crystal, system, method, remark, result
Si(100)-(2×1):H (one H per dimer atom), "reaction Si-H* + Al(OiPr)3 → Si-Al(OiPr)2* + iPrOH (ligand exchange on a hydrogen-ended surface), 1.18 nm² supercell", rev-vdW-DF2//r²SCAN+rVV10, not checked against measurements, "adsorption energy before reaction (negative if bound) -0.77 eV; reaction energy (from the separated reactants to the separated products) 0.44 eV; reaction energy (from the separated reactants to the adsorbed products, before desorption) -0.72 eV; desorption energy of the gaseous product 1.16 eV"
Ge(110) surface with each topmost Ge atom bonded to one H atom, "etch step (*Ge)(*GeH)2Ge(OCH3) + HCl(g) → (*Ge)(*GeH)GeCl(OCH3) + *GeH2 (HCl breaking the Ge-Ge chain bond), 1.36 nm² surface cell", rev-vdW-DF2//r²SCAN+rVV10, not checked against measurements, adsorption energy before reaction (negative if bound) -0.35 eV; reaction energy (from the separated reactants to the product) 0.55 eV
"hydroxylated α-Al2O3(0001), with 15.3 bridging OH per nm²", "reaction O-H* + ZrBr4 → O-ZrBr3* + HBr (first ligand exchange), 1.37 nm² cell", RPBE//r²SCAN+rVV10, not checked against measurements, "adsorption energy before reaction (negative if bound) -0.59 eV; reaction energy (from the separated reactants to the separated products) -0.06 eV; reaction energy (from the separated reactants to the separated products, at the best site found) -0.49 eV"
β-ZrF4(-111), "ligand transfer F* + SnCl4 → Cl* + SnFCl3, which hands Cl to a top Zr atom (originally bonded to 6 F), 1.80 nm² cell", r²SCAN+rVV10, not checked against measurements, "adsorption energy before reaction (negative if bound) -0.56 eV; reaction energy (from the separated reactants to the separated products) 0.60 eV; reaction energy (from the separated reactants to the adsorbed products, before desorption) -0.37 eV; desorption energy of the gaseous product 0.97 eV"
"hydroxylated m-ZrO2 ((-111)) with surface densities of 2.3 terminal OH, 2.3 bridging OH and 2.3 H2O per nm²", "reaction O-H* + SiH3(NiPr2) → O-SiH3* + HNiPr2 (first ligand exchange), 1.33 nm² surface cell", r²SCAN+rVV10, not checked against measurements; other bonds change too, "adsorption energy before reaction (negative if bound) -1.10 eV; reaction energy (from the separated reactants to the separated products) -0.46 eV; reaction energy (from the separated reactants to the adsorbed products, before desorption) -1.41 eV; desorption energy of the gaseous product 0.96 eV"
"a-HfO2 surface, no adsorbates", "ligand transfer O* + Htfac → O-H* + tfac* (tfac = trifluoroacetylacetonate), which hands tfac to a top Hf atom (originally bonded to 5 O), 1.19 nm² surface cell", HSE06-D3(BJ)//r²SCAN+rVV10, not checked against measurements; one patch of a glass that a learned potential made, adsorption energy before reaction (negative if bound) -1.71 eV; reaction energy (from the separated reactants to the product) -3.24 eV
α-cristobalite SiO2(101) with 4.9 Q3 silanols (single Si-OH) per nm², "reaction O-SbCl2* + H2O → O-SbCl(OH)* + HCl (co-reactant's ligand exchange; following O-H* + SbCl3 → O-SbCl2* + HCl; the grafted Sb is bonded to one O of the surface), 1.63 nm² surface cell", RPBE//r²SCAN+rVV10, not checked against measurements, "adsorption energy before reaction (negative if bound) -0.38 eV; reaction energy (from the separated reactants to the separated products) 0.45 eV; reaction energy (from the separated reactants to the separated products, at the best site found) 0.33 eV; reaction energy (from the separated reactants to the adsorbed products, before desorption) 0.29 eV; desorption energy of the gaseous product 0.15 eV"
otherwise H-terminated InN(0001), "reaction H2O(g) + C2H5* → OH* + C2H6(g) (exchange with a surface group; the molecule's H atom bonds to the surface group's C atom, and the rest of the molecule stays on the surface) at a surface In atom, H on 3 of every 4 surface atoms, including a neighbouring In, 1.30 nm² slab cell", ωB97M-V//r²SCAN+rVV10, not checked against measurements, "adsorption energy before reaction (negative if bound) -1.18 eV; reaction energy (from the separated reactants to the separated products) -0.79 eV; reaction energy (from the separated reactants to the adsorbed products, before desorption) -1.15 eV; desorption energy of the gaseous product 0.36 eV"
"GaAs (110) (clean surface, in-plane strain −3.0%)", "reaction Ga(CH3)3(g) → Ga(CH3)2* + CH3* (dissociative adsorption; Ga(CH3)2 goes to the As atom and CH3 to the Ga atom) at two bonded surface atoms (bare Ga and bare As), 1.27 nm² surface cell", RPBE//r²SCAN+rVV10, not checked against measurements, adsorption energy before reaction (negative if bound) 0.32 eV; reaction energy (from the separated reactants to the product) 0.03 eV
2×1 reconstruction of the clean Ge(001) surface, "reaction SbH3(g) → SbH2* + H* (dissociative adsorption; SbH2 goes to the Ge atom and H to the Sn atom) at the two atoms of one dimer (bare Ge and bare Sn), 2.56 nm² surface cell", RPBE//r²SCAN+rVV10, not checked against measurements, adsorption energy before reaction (negative if bound) -0.20 eV; reaction energy (from the separated reactants to the product) -0.79 eV
β-Si3N4(0001) with NH2 at 6.0 × 10¹⁴ cm⁻² and NH at 6.0 × 10¹⁴ cm⁻², "reaction N-H* + As(NMe2)3 → N-As(NMe2)2* + HNMe2 (first ligand exchange), 1.50 nm² supercell", HSE06-D3(BJ)//r²SCAN+rVV10 with a ωB97M-V cluster correction, not checked against measurements, "adsorption energy before reaction (negative if bound) -0.69 eV; reaction energy (from the separated reactants to the separated products) -0.62 eV; reaction energy (from the separated reactants to the adsorbed products, before desorption) 0.65 eV"
bare IrO2(110), "etch step SF6(g) → 3 F (each on 1 Ir) + SF3 (on 1 O) (SF6 breaking its S-F bond), 1.20 nm² cell", r²SCAN+rVV10, not checked against measurements, adsorption energy before reaction (negative if bound) -0.69 eV
otherwise clean GaN(10-10) surface, "reaction NH3(g) + CH3* → NH2* + CH4(g) (exchange with a surface group; the molecule's H atom bonds to the surface group's C atom, and the rest of the molecule stays on the surface) at a surface Sc atom next to N, H* on an N next to the site, 1.32 nm² cell", HSE06-D3(BJ)//r²SCAN+rVV10, not checked against measurements, "adsorption energy before reaction (negative if bound) -1.73 eV; reaction energy (from the separated reactants to the separated products) -1.86 eV; reaction energy (from the separated reactants to the adsorbed products, before desorption) -2.23 eV; desorption energy of the gaseous product 0.37 eV"
GaF3(01-12) surface with one added formula unit of GaF3, "ligand transfer F* + Si(CH3)4 → CH3* + SiF(CH3)3, which hands CH3 to the added Ga atom (originally bonded to 6 F), 2.01 nm² surface cell", ωB97M-V//r²SCAN+rVV10, not checked against measurements, "adsorption energy before reaction (negative if bound) -0.96 eV; reaction energy (from the separated reactants to the separated products, in the surface's lowest form found) -1.20 eV"
clean (10-10) face of GaN in which one magnesium atom occupies the nearest like surface site sharing no bond with the reaction site, "reaction NH3(g) → NH2* + H* (dissociative adsorption; NH2 goes to the Ga atom and H to the N atom) at two bonded surface atoms (bare Ga and bare N), 1.32 nm² surface cell", r²SCAN+rVV10, not checked against measurements; the adsorbed state is at another site, adsorption energy before reaction (negative if bound) -1.60 eV
clean AlN(10-10) surface, "reaction NH3(g) → NH2* + H* (dissociative adsorption; NH2 goes to the Al atom and H to the N atom) at two top atoms that face each other across a trough (bare Al and bare N), 1.23 nm² surface cell", ωB97M-V//r²SCAN+rVV10, not checked against measurements, adsorption energy before reaction (negative if bound) -1.89 eV; reaction energy (from the separated reactants to the product) -2.06 eV
4H-SiC(000-1) with one H on each top C atom, "etch step (*Si)3CH + OH(g) → (*Si)3C• + H2O(g) (OH• taking H), 0.98 nm² surface cell", rev-vdW-DF2//r²SCAN+rVV10, "not checked against measurements; on the hexagonally stacked one of this polytype's two terraces; the gas has taken charge in one state, which semilocal DFT tends to put too low", adsorption energy before reaction (negative if bound) -0.76 eV
(110) surface of CuCl, "ligand transfer Cl* + Si(CH3)3(NMe2) → NMe2* + SiCl(CH3)3, which hands NMe2 to a top Cu atom (originally bonded to 3 Cl), 1.60 nm² surface cell", rev-vdW-DF2//r²SCAN+rVV10, "not checked against measurements; the whole slab distorted, so it may not be the real surface", "adsorption energy before reaction (negative if bound) -0.78 eV; reaction energy (from the separated reactants to the adsorbed products, before desorption) 0.24 eV; reaction energy (from the separated reactants to the separated products, in the surface's lowest form found) 0.09 eV"
clean anatase TiO2(101), "etch step NF3(g) → F (on 1 Ti) + F (on 2 Ti) + NF (on 1 O), which frees NOF, with the surface's Ti-O and Ti-O parted (NF3 breaking its N-F bond), 1.16 nm² surface cell", HSE06-D3(BJ)//r²SCAN+rVV10, not checked against measurements, adsorption energy before reaction (negative if bound) -0.35 eV; reaction energy (from the separated reactants to the product) -3.64 eV
adsorbate-free InAs(001)-β2(2×4), "reaction Ga(CH3)3(g) → Ga(CH3)2* + CH3* (dissociative adsorption) at the two atoms of one dimer (bare As and bare As), one of the top dimers, in-plane cell area 2.96 nm²", rev-vdW-DF2//r²SCAN+rVV10, not checked against measurements, adsorption energy before reaction (negative if bound) -0.57 eV; reaction energy (from the separated reactants to the product) -1.06 eV
otherwise clean InSb(110), "reaction AsH3(g) + CH3* → AsH2* + CH4(g) (exchange with a surface group; the molecule's H atom bonds to the surface group's C atom, and the rest of the molecule stays on the surface) at a surface In atom, a neighbouring Sb bears H, 1.80 nm² cell", rev-vdW-DF2//r²SCAN+rVV10, not checked against measurements, "adsorption energy before reaction (negative if bound) -0.45 eV; reaction energy (from the separated reactants to the separated products) -0.94 eV; reaction energy (from the separated reactants to the adsorbed products, before desorption) -1.11 eV; desorption energy of the gaseous product 0.16 eV"
2×1 reconstruction of the clean Si(001) surface, "reaction SiH3Cl(g) → SiH2Cl* + H* (dissociative adsorption) at neighbouring atoms of two dimers in one row (bare Ge and bare Ge), 2.36 nm² surface cell", RPBE//r²SCAN+rVV10, not checked against measurements, adsorption energy before reaction (negative if bound) 0.20 eV
LaCl3(10-10), "ligand transfer Cl* + Al(CH3)3 → CH3* + AlCl(CH3)2, which hands CH3 to a top La atom (originally bonded to 8 Cl), 1.96 nm² cell", RPBE//r²SCAN+rVV10, not checked against measurements, "adsorption energy before reaction (negative if bound) 0.14 eV; reaction energy (from the separated reactants to the separated products) 0.99 eV; reaction energy (from the separated reactants to the adsorbed products, before desorption) 1.44 eV; desorption energy of the gaseous product -0.44 eV"
clean MgO(100), "ligand transfer O* + GeF4 → O-GeF3* + F*, which hands F to a top Mg atom (originally bonded to 5 O), 1.41 nm² surface cell", rev-vdW-DF2//r²SCAN+rVV10, not checked against measurements, adsorption energy before reaction (negative if bound) -2.02 eV; reaction energy (from the separated reactants to the product) -0.05 eV